First-principles data

1. Cu₂InBi₃ (Amm2, No. 38): r2SCAN meta-GGA volume per atom 24.5 Å^3/atom
2. TiSnPtS₆ (Cm, No. 8): r2SCAN+rVV10 (remark: doubtful) hole effective mass (harmonic mean over directions) 0.547 m₀
3. CBrN (Imm2, No. 44): r2SCAN+D3(BJ) volume per atom 24.1 Å^3/atom
4. Sn₉Si₇ (P3m1, No. 156): SevenNet-l3i5 (machine-learned potential) G_VRH 18.18 GPa, aggregate Young's modulus Y (VRH) 48.74 GPa, elastic constant C11 75.38 GPa, elastic constant C12 37.53 GPa, elastic constant C13 35.99 GPa, elastic constant C33 88.59 GPa